With DFT (r2SCAN), we obtain for CaLa2SnO6 (space group R3) a density of 6.086 g/cm³, a mean distance to the nearest neighbour of 2.151 Å, a lattice constant a of 5.910 Å, a lattice constant c of 14.41 Å and a mean distance from the Ca site to its 6 nearest neighbours of 2.295 Å.
Calculations on Ba2CuZnGa2 (space group P-6m2) with DFT (r2SCAN) yield a density of 5.430 g/cm³, a mean distance to the nearest neighbour of 2.845 Å, a lattice constant a of 4.345 Å, a lattice constant c of 10.16 Å and a mean distance from the Ga site to its 3 nearest neighbours of 2.508 Å.
With DFT (r2SCAN), we obtain for Rh2CuAl9 (space group P-3m1) a density of 4.921 g/cm³, a mean distance to the nearest neighbour of 2.713 Å, a lattice constant a of 5.441 Å, a lattice constant c of 6.740 Å and a mean distance from the Rh site to its 12 nearest neighbours of 2.734 Å.
With DFT (PBEsol), we obtain for Ni3FeAl4 (space group P4/mmm) a density of 6.057 g/cm³, a mean distance to the nearest neighbour of 2.464 Å, a lattice constant a of 2.854 Å, a lattice constant c of 11.44 Å and a mean distance from the Ni site to its 14 nearest neighbours of 2.644 Å.
With hybrid DFT (HSE06), we obtain for ThSeF2 (space group Pmmn) a density of 8.388 g/cm³, a mean distance to the nearest neighbour of 2.585 Å, a lattice constant a of 4.142 Å, a lattice constant b of 5.442 Å, a lattice constant c of 6.131 Å and a mean distance from the Se site to its 16 nearest neighbours of 3.271 Å.
With DFT (r2SCAN), we obtain for LuTiNO2 (space group I212121) a density of 7.944 g/cm³, a mean distance to the nearest neighbour of 2.020 Å, a lattice constant a of 5.380 Å, a lattice constant b of 5.464 Å, a lattice constant c of 7.646 Å and a mean distance from the Lu site to its 5 nearest neighbours of 2.268 Å.
With DFT (r2SCAN), we obtain for ordered Ti0.2Zr0.8 (space group I4/m) a density of 6.204 g/cm³, a mean distance to the nearest neighbour of 3.094 Å, a lattice constant a of 7.081 Å, a lattice constant c of 4.407 Å and a mean distance from the Ti site to its 12 nearest neighbours of 3.133 Å.
With DFT (PBEsol), we obtain for BaIn2H2 (space group P-3m1) (remark: doubtful) a density of 6.098 g/cm³, a mean distance to the nearest neighbour of 2.081 Å and a mean distance from the In site to its first shell of neighbours of 1.892 Å.